DFT results

polar orthorhombic (Pca21) HfO2 with N on 3.12% of the anion sites and F on 3.12% of the anion sites (unstrained Hf32O60N2F2 supercell) was studied in r2SCAN+rVV10, where its mean static permittivity (at fixed strain) equals 20.7, its static permittivity along the long axis a (at fixed strain) equals 18.7, its static permittivity along b (at fixed strain) equals 21.7 and its static permittivity along the polar axis c (at fixed strain) equals 21.7. an unsupported w-AlN(10-10) film (P6_3mc, 6 cation layers) (2×1 supercell, 2 H2O adsorbed on each surface per 31 Å² cell) was studied in r2SCAN on r2SCAN+rVV10 geometries (remark: not checked against measurements; sensitive to the arrangement of H), where its magnitude of the difference between its faces' vacuum levels equals 0.00 eV. the aqueous cleavage of the Si-O bond of SiF2-O in the ring SiF2O(SiH2O)2 (a cluster model of strained SiO2) by F⁻ (with 3 extra explicit water molecules and 1 M etchant, via an associative route) was studied in ωB97M-V/SMD//B3LYP-D4 (remark: this method missed its lab check), where its electronic energy of the product complex relative to the separated reactants equals -102.8 kJ/mol. Within B2GP-PLYP-D3(BJ)//ωB97X-D3(BJ), the gas-phase dissociative electron attachment e⁻ + InMe2(OH2) → InMe2⁻ + H2O (remark: not checked against measurements) is found to have a thermochemical threshold energy at 0 K of -0.96 eV. Au diffusion by exchange with a vacancy in AlNi in Pm-3m (replacing nickel, with a nickel-site vacancy as its partner) was studied in r2SCAN (remark: this method missed its lab check; an upper bound), where its activation energy of diffusion at a fixed vacancy concentration equals 2.67 eV. B on C's site in rock-salt TiC in Fm-3m was studied in r2SCAN (remark: not checked against measurements), where its isotropic principal value of the elastic dipole (positive if it expands the crystal) equals 3.9 eV. Within HSE06 (relaxed in HSE06), an O vacancy in amorphous Ga-Zn oxide (Ga:Zn = 1:1) (162-atom sample no. 3) (remark: a learned potential made the glass; not checked against measurements; the RPA puts such levels lower in energy) is found to have a transition level below conduction band (+2/0, between each charge's most stable site) of 0.19 eV. Within optB88-vdW//rev-vdW-DF2, CHCHCH on Mo(110) (remark: the same calculation in rev-vdW-DF2 missed its lab check) is found to have a formation energy (against CH4(g) and H2(g)) of 1.84 eV. Within B2GP-PLYP-D3(BJ)//ωB97X-D3(BJ), gaseous CCl2I2 (name: dichlorodiiodomethane) (remark: not checked against measurements) is found to have an adiabatic ionization energy (the cation is rearranged) of 9.12 eV, a vertical electron affinity of 1.02 eV, an adiabatic electron affinity of 1.80 eV and an anion vertical detachment energy of 2.64 eV. Al-substituting Ag at the [001] symmetric tilt Σ5 (310) grain boundary in CsCl-type RuAl (substitutional at an Al site 2.5 Å from the GB plane, one solute per 0.84 nm²) was studied in r2SCAN (remark: not checked against measurements), where its segregation energy from a substitutional site in bulk RuAl (negative if bound) equals 0.12 eV. Be-alloyed rock-salt MgO containing 1 Be in place of Mg per 16 formula units ((001) film clamped to the lattice of VN, space group Cm, pseudocubic axes a ≤ b, single domain at 0 K and fixed strain) was studied in PBEsol (remark: the same calculation in r2SCAN+rVV10 missed its lab check; r2SCAN+rVV10 misses the rise in permittivity seen in real (Be,Mg)O films), where its lowest principal static permittivity equals 10.1, its middle principal static permittivity equals 11.4 and its highest principal static permittivity equals 14.8. the gas-phase protolysis MoCp(CO)2(NO) + HCOOH → Mo(HCOO)(CO)2(NO) + CpH was studied in transition-state theory with Eckart tunneling on ωB97M-V//ωB97X-D3(BJ) (remark: this method missed its lab check on rates), where its log10 of the rate constant in cm³ molecule⁻¹ s⁻¹ (100 °C, high-pressure limit) equals -33.4, its log10 of the rate constant in cm³ molecule⁻¹ s⁻¹ (200 °C, high-pressure limit) equals -29.6, its log10 of the rate constant in cm³ molecule⁻¹ s⁻¹ (300 °C, high-pressure limit) equals -27.0 and its log10 of the rate constant in cm³ molecule⁻¹ s⁻¹ (400 °C, high-pressure limit) equals -25.2. Within ωB97M-V/SMD//B3LYP-D4, the second transition state in the aqueous cleavage of the B-O bond of B(OH)2-OSi(OH)3 (a cluster model of borosilicate glass) by water (helped by F⁻) (3 further explicit waters, etchant at 1 mol/L, associative path; at this point: H transfer) is found to have a B-O Wiberg bond order (bond to the leaving group) of 0.79, an intrinsic atomic orbital charge on the central B of 0.90 e and an intrinsic atomic orbital charge on the leaving O of -0.91 e. the aqueous cleavage of the Si-O bond of SiH(OSiH3)2-OSiH3 (a cluster model of hydrogen silsesquioxane) by F⁻ (3 further explicit waters, etchant at 1 mol/L, associative path) was studied in ωB97M-V/SMD//B3LYP-D4 (remark: this method missed its lab check; the change with temperature is unreliable), where its Gibbs energy barrier at 80 °C (largest rise from the reactants or any minimum reached first) equals 79.5 kJ/mol and its log10 of the Eyring rate per bond in s⁻¹ (80 °C, 1 mol/L of etchant) equals 1.1. The reaction O-H* + Hf(NMe2)4 → O-Hf(NMe2)3* + HNMe2 (Hf(NMe2)4 = tetrakis(dimethylamido)hafnium) at a full inhibitor layer of ethanol (bound by EtOH + OH* → C2H5O* + H2O; 4.1 per nm²), less one molecule per cell, on amorphous TiO2 with 4.1×10¹⁴ OH/cm² (1.46 nm² slab cell, gas phase at 10 Pa) was studied in transition-state theory on rev-vdW-DF2//r2SCAN+rVV10 (remark: not checked against measurements; one patch of a glass that a learned potential made; with estimated vibrations), where its log10 of the rate constant of the reaction from the adsorbed state in s⁻¹ (250 °C) equals 1.0. Ta at the (11-22)[1-100] symmetric tilt grain boundary in hcp Ru (GB solute coverage = 1.06 atoms nm⁻²) was studied in PBEsol (remark: the same calculation in r2SCAN missed its lab check), where its segregation energy from its most stable site in bulk Ru (negative if bound) (most stable site) equals -0.37 eV. Within r2SCAN+rVV10, the reaction OH(surface) + 1/2 Br2(g) → Br(surface) + 1/2 O2(g) + 1/2 H2(g) on reconstructed hydroxylated hexagonal La2O3(0001) (OH-terminated) with 7.5 OH/nm² replaced by Br (cell area 1.20 nm²) (remark: not checked against measurements; a rebuilt layer, which a real surface needn't reach) is found to have a mean reaction energy (from zero up to this coverage) of 1.14 eV. EtOH adsorbed on GaN(0001), with NH2 on three in four of the top Ga atoms and NH3 on the rest (coverage 0.95 per nm², intact) was studied in RPBE-D3//r2SCAN+rVV10 (remark: not checked against measurements; the slab has an unscreened polarization field), where its adsorption energy (negative if bound) equals -0.43 eV. The antiphase boundary on (110) in BAs in F-43m (after sliding sideways from the ideal structure, under 2% compressive biaxial strain in the plane, repeated every 30 Å) was studied in r2SCAN (remark: not checked against measurements), where its theoretical band gap narrowing equals 0.088 eV, its valence band edge relative to the perfect crystal's equals 0.032 eV and its conduction band edge relative to the perfect crystal's equals -0.056 eV. The reaction [C4H6O2]H* + RuO4 → [C4H6O2]ORuO2(OH)* at a full inhibitor layer of butanoic acid (bound by nPrCOOH + NH2* → C4H7O2* + NH3; 4.3 per nm²), less one molecule per cell, on amorphous Si3N4 with 4.3 NH2 and 4.3 NH per nm² (1.16 nm² cell) was studied in r2SCAN+rVV10 (remark: not checked against measurements; its edge-sharing tetrahedra may be unusually reactive; one patch of a glass that a learned potential made; the slab has a lower form), where its transition-state energy (relative to the separated reactants) equals 0.62 eV, its activation barrier (from the adsorbed state) equals 1.13 eV and its reaction energy (from the separated reactants to the adsorbed products) equals -1.04 eV. the gas-phase reaction Mo(NtBu)2(OiPr)2 → Mo(NtBu)2(OH)(OiPr) + propene was studied in ωB97M(2)//PBE0-D3(BJ) (remark: not checked against measurements), where its activation enthalpy at 298 K (one step) equals 243.3 kJ/mol. WCl6 adsorbed on amorphous SiO2 with 4.1 OH per nm² (coverage 0.69 per nm², intact) was studied in rev-vdW-DF2//r2SCAN+rVV10 (remark: the same calculation in r2SCAN+rVV10 missed its lab check; one small patch, and a learned potential made the glass; the surface is metastable, as it has a lower form), where its adsorption energy (negative if bound) equals -0.72 eV. Within HSE06 on r2SCAN geometries, an O atom (bonded to 3 In; 3.00 Å from the defect) at interstitial H (charge -1; as H on metal; nearest metals In at 1.8 Å, Zn at 2.7 Å, Zn at 2.7 Å, Ga at 2.9 Å and Ga at 3.3 Å) in amorphous InGaZnO4 of low density (5.24 g/cm³) (remark: such values missed their lab check; a learned potential made the glass; usually not the lowest form at this charge) is found to have a quadrupole coupling C_Q of ¹⁷O of 6.84 MHz. A Ta atom occupying an In lattice site (Ta_In) in AlIn3As4 in P-43m (ordered alloy) was studied in HSE06 (remark: spin-orbit coupling matters here, and is left out; less sure for a partly filled d or f shell), where its transition level above valence band (+2/+1) equals 0.32 eV, its transition level below conduction band (+2/+1) equals 0.72 eV, its transition level above valence band (+1/0) equals 0.85 eV and its transition level below conduction band (+1/0) equals 0.19 eV.